We ran optB88-vdW on WSe$_{2}$ (P6$_{3}$/mmc, #194) (2H polytype, in shear on (10-10) along [-12-10], other stresses relaxed) and found that its true shear stress at a shear strain of 1.4% is 1.00 GPa, its true shear stress at a shear strain of 3.5% is 2.45 GPa, its true shear stress at a shear strain of 7% is 4.70 GPa, its true shear stress at a shear strain of 10.5% is 6.56 GPa, its true shear stress at a shear strain of 14% is 7.98 GPa and its true shear stress at a shear strain of 17.5% is 8.75 GPa.
We ran PBEsol ΔSCF on r2SCAN+rVV10 geometries on a Si atom (in C4H13N2O3Si; bonded to O and 2 N, and to O of the surface) of the adsorbed product of the step O-SiH(NMe2)2* + O3 → O-Si(NMe2)2(OOOH)* (earlier: SiH(NMe2)3 binds at O-H and loses NMe2 as HNMe2) on (101) surface of α-cristobalite SiO$_{2}$ with a single-silanol density of 4.9 nm⁻² (coverage 0.61 per nm²) (remark: not checked against measurements; the product may have lower forms) and found that its Si 2p3/2 core-level shift relative to Si bonded to H and 3 N in gas-phase SiH(NMe2)3 is 1.50 eV.